Calculations on the Ge-Si bond-breaking step in wet etching of SiGe (modeled by the Ge(SiH3)2F-SiH3 cluster) by liquid water (neat H₂O, associative path, 3 added explicit H₂O) with ωB97M-V/SMD//B3LYP-D4 (remark: this method missed its lab check; the change with temperature is unreliable; ωB97M-V's barriers for Ge and SiGe are far above those from measured etch rates) yield a largest free energy barrier at 80 °C measured from the reactants or any preceding minimum of 175.0 kJ/mol, a per-bond log10 TST rate (rate in s⁻¹) in water alone at T = 80 °C of -13.0, a largest free energy barrier at 160 °C measured from the reactants or any preceding minimum of 187.8 kJ/mol and a per-bond log10 TST rate (rate in s⁻¹) in water alone at T = 160 °C of -9.7.

Calculations on aqueous-phase scission of the indium–phosphorus bond in In(OH)2(H2O)-PH2 (a molecular model for InP) by HBr (pathway with the new ligand coordinating to the metal first, 3 additional explicit waters, preformed etchant complex at 1 mol/L) with ωB97M-V/SMD//B3LYP-D4 (remark: this method missed its lab check; the change with temperature is unreliable; a lower path may exist; the metal has fewer neighbors than in many solids, so may react far more easily than its film; the metal may hold too few waters; ωB97M-V's barriers on metals are below measured ones) yield a largest free energy barrier at 80 °C measured from the reactants or any preceding minimum of 120.0 kJ/mol and a log10 k (Eyring, per bond, k in s⁻¹, 80 °C, 1 M preassociated etchant) of -4.9.

Calculations on Si–N bond cleavage by F⁻ in the silicon nitride cluster model Si(NHSiH3)2(NH2)-NH2 in aqueous solution (3 additional explicit H₂O, etchant at 1 mol L⁻¹, associative reaction path) with ωB97M-V/SMD//B3LYP-D4 (remark: this method missed its lab check; the change with temperature is unreliable; ωB97M-V's Si-N barriers are far below those from measured etch rates) yield a largest free energy barrier at 80 °C measured from the reactants or any preceding minimum of 70.1 kJ/mol and a decadic logarithm of the Eyring–Polanyi rate per bond in s⁻¹ at 80 °C with etchant at 1 mol dm⁻³ of 2.5.

With ωB97M-V/SMD//B3LYP-D4, we obtain for aqueous-phase scission of the silicon–oxygen bond in Si(OSiH3)(OH)F-OSiH3 (a molecular model for SiO2) by H3PO4 (3 additional explicit H₂O, etchant at 1 mol L⁻¹, associative reaction path) (remark: this method missed its lab check; the change with temperature is unreliable) a largest free energy barrier at 80 °C measured from the reactants or any preceding minimum of 66.8 kJ/mol, a decadic logarithm of the Eyring–Polanyi rate per bond in s⁻¹ at 80 °C with etchant at 1 mol dm⁻³ of 3.0, a largest free energy barrier at 160 °C measured from the reactants or any preceding minimum of 85.6 kJ/mol and a decadic logarithm of the Eyring–Polanyi rate per bond in s⁻¹ at 160 °C with etchant at 1 mol dm⁻³ of 2.6.